crystal & symmetry & case & theory & remark & result \\
\hline
orthorhombic PtIrSi$_{4}$ & Fddd, orthorhombic & Ga at the Si position, on 1 of 16 sublattice sites & r²SCAN & - & lattice constant a 8.092 Å; lattice constant b 8.104 Å; lattice constant c 11.44 Å; mean distance from the doped site to its 10 nearest neighbours 2.727 Å; change in volume per atom 0.426 % \\
Cs2Se & Fdd2 & (010) surface, 4.8 Å film & r²SCAN & - & ionization energy 2.7 eV \\
(1 0 1) tetragonal Sn$_{2}$Pd$_{4}$Ca surface & I4/mcm, tetragonal & film thickness 14.5 Å & optPBE-vdW & - & density of states within about 0.2 eV of the Fermi level 0.415 states/eV per atom \\
rhombohedral Zn$_{9}$Ti$_{2}$La & R$\bar{3}$m, rhombohedral & Zr at the Ti position, doped with 25% zirconium & r2SCAN+rVV10 & - & density of states within about 0.4 eV of the Fermi level 0.400 states/eV per atom; spin polarisation near the Fermi level -11.44 %; net spin moment of the cell 5.894 μB; largest spin moment on one atom 1.447 μB \\
Mg5AuZn2 & Fmmm & neutral Mg vacancy (6-fold site), 32-atom cell, from the pure elements & PET-MAD-S 1.6 (machine-learned potential) & - & defect formation energy 0.8 eV \\
(0 1 0) orthorhombic ZnFrI$_{3}$ surface & Cmc2$_{1}$, orthorhombic & film thickness 22.1 Å & r²SCAN & - & ionization energy 6.2 eV \\
La3Cu2Sn2 & Immm & (100) surface, 6.6 Å film & LDA & - & density of states within about 0.2 eV of the Fermi level 1.516 states/eV per atom; largest spin moment on one atom 0.000 μB \\
hexagonal SnAl$_{5}$Sr$_{5}$ & P$\bar{6}$m2, hexagonal & neutral interstitial B, 44-site supercell, all Δμ = 0 relative to the elemental phases & LDA & doubtful: it includes the strain energy of another functional's geometry & defect formation energy 1.6 eV \\